[ωB97X-D3(BJ)] gaseous MoCl5(OSiMe3)⁻, doublet, anion of: pentachloro(trimethylsiloxo)molybdenum: largest Cl-Mo-O angle = 172 degrees